Simulation summary

* SrCaSn6 (R-3m), (10-11)-oriented surface, thickness t = 11.5 Å: DFT-r2SCAN surface energy 0.44 J/m2
* HfNb2VC4 (I4/mmm), (100)-oriented surface, thickness t = 11.1 Å: MACE-MPA-0 (machine-learned potential) surface energy 1.64 J/m2
* Tl2HgGeTe4 (I-42m), (100) surface, 12.5 Å film: DFT-HSE06 (remark: doubtful: it includes the strain energy of another functional's geometry) surface energy 0.12 J/m2
* Pd4NiAl5 (P4/mmm), (110)-oriented surface, thickness t = 8.5 Å: r2SCAN+rVV10 surface energy 1.63 J/m2
* SrPdAgAs2 (P4/nmm), (100)-oriented surface, thickness t = 8.8 Å: PET-OMat-S (machine-learned potential) surface energy 0.68 J/m2
* Sc4RhCu2Ga (R-3m), (10-10)-oriented surface, thickness t = 6.6 Å: SG4 (remark: doubtful: it includes the strain energy of another functional's geometry) surface energy 1.70 J/m2
* BaSrIrGa (R3m), (11-20)-oriented surface, thickness t = 8.7 Å: DFT-PBEsol surface energy 0.64 J/m2
* Ti2Co3Si (P6_3/mmc), (10-10)-oriented surface, thickness t = 12.4 Å: SOGGA (remark: doubtful: it includes the strain energy of another functional's geometry) surface energy 3.07 J/m2
* AgSbS2 (Pnma), (100) surface, 6.2 Å film: DFT-HSE06 surface energy 0.35 J/m2
* Ni3Al2 (Fdd2), (100) surface, 4.2 Å film: SOGGA (remark: doubtful: it includes the strain energy of another functional's geometry) surface energy 2.26 J/m2
* Mg8Au3Bi2 (Cmmm), (010)-oriented surface, thickness t = 14.6 Å: DFT-HSE06 (remark: doubtful: it includes the strain energy of another functional's geometry) surface energy 0.60 J/m2
* YAu (Cmcm), (100)-oriented surface, thickness t = 5.5 Å: r2SCAN+SOC surface energy 1.24 J/m2
* SrRuRhP2 (I-4m2), (100)-oriented surface, thickness t = 3.9 Å: HSE03 (remark: doubtful: it includes the strain energy of another functional's geometry) surface energy 1.38 J/m2
* SrCaTe4 (P4/nbm), (100)-oriented surface, thickness t = 13.7 Å: DFT-HSE06 surface energy 0.38 J/m2
* TaRu2In (P4/mmm), (110)-oriented surface, thickness t = 4.5 Å: DFT-PBEsol surface energy 2.13 J/m2
* BaNiAuP (P4/nmm), (100)-oriented surface, thickness t = 7.7 Å: optB86b-vdW (remark: doubtful: it includes the strain energy of another functional's geometry) surface energy 0.96 J/m2
* NiAs-type niobium monosulfide, (10-10)-oriented surface, thickness t = 14.1 Å: HSE12s (remark: doubtful: it includes the strain energy of another functional's geometry) surface energy 0.91 J/m2
* PdNi2Zn3 (P4/mmm), (110)-oriented surface, thickness t = 7.8 Å: rev-vdW-DF2 (remark: doubtful: it includes the strain energy of another functional's geometry) surface energy 1.73 J/m2
* La5FeAg2 (Pbam), (100) surface, 9.1 Å film: DFT-HSE06 (remark: doubtful: it includes the strain energy of another functional's geometry) surface energy 0.59 J/m2
* Hf5In (P4/mmm), (110) surface, 6.6 Å film: PET-OMat-S (machine-learned potential) surface energy 1.52 J/m2
* Ta2NbSiC4 (P3m1), (11-20)-oriented surface, thickness t = 4.9 Å: DFT-r2SCAN surface energy 1.97 J/m2
* In2Sn (C2/m), (001)-oriented surface, thickness t = 13.0 Å: SevenNet-0 (machine-learned potential) surface energy 0.24 J/m2
* Hf6In2N (P-3m1), (10-10) surface, 10.8 Å film: HISS (remark: doubtful: it includes the strain energy of another functional's geometry) surface energy 1.68 J/m2
* LiBeAs (P6_3mc), (11-20)-oriented surface, thickness t = 9.6 Å: DFT-r2SCAN surface energy 0.86 J/m2
* Rb3HCl2 (P-3m1), (11-20)-oriented surface, thickness t = 9.0 Å: DFT-r2SCAN surface energy 0.25 J/m2
* Zr4RhGa (I422), (100)-oriented surface, thickness t = 13.3 Å: HSE12 (remark: doubtful: it includes the strain energy of another functional's geometry) surface energy 1.92 J/m2
* SrCuMnGe2 (I-4m2), (100)-oriented surface, thickness t = 8.4 Å: DFT-r2SCAN (remark: doubtful: it includes the strain energy of another functional's geometry) surface energy 1.20 J/m2
* CsRbHCl (R3m), (11-20)-oriented surface, thickness t = 9.1 Å: r2SCAN+D3(BJ) (remark: doubtful: it includes the strain energy of another functional's geometry) surface energy 0.27 J/m2
* Ta2Mo (P-3m1), (11-20)-oriented surface, thickness t = 9.1 Å: DFT (LDA) (remark: doubtful: it includes the strain energy of another functional's geometry) surface energy 3.04 J/m2
* ScRhGe (Pnma), (010) surface, 8.2 Å film: DFT-HSE06 (remark: doubtful: it includes the strain energy of another functional's geometry) surface energy 1.93 J/m2
* dizirconium silicide (P-62m), (10-10)-oriented surface, thickness t = 12.7 Å: r2SCAN+SOC (remark: doubtful: it includes the strain energy of another functional's geometry) surface energy 2.04 J/m2
* La2SbSe (R-3m), (11-20)-oriented surface, thickness t = 11.1 Å: TM (remark: doubtful: it includes the strain energy of another functional's geometry) surface energy 1.04 J/m2